First-principles data

Task: estimate the r2SCAN result for titanium dioxide [No. 152] (remark: doubtful: it includes the strain energy of another functional's geometry).
Answer: ΔEf -3.16 eV per atom
In experiments on TiO2 (phase not stated), the formation enthalpy is -944.7 kJ/mol, or -3.264 eV/atom (298 K).

Task: estimate the PBEsol result for GeSeSnTe [No. 8] (remark: doubtful: it includes the strain energy of another functional's geometry).
Answer: ΔEf -0.23 eV per atom

Task: estimate the PBE result for PbS₄Zr [No. 156] (remark: doubtful: it includes the strain energy of another functional's geometry).
Answer: ΔEf -0.78 eV per atom

Task: estimate the PET-MAD-S 1.6 (machine-learned potential) result for SnZnS2 [P-6m2] (remark: doubtful: it includes the strain energy of another functional's geometry).
Answer: ΔEf -0.57 eV per atom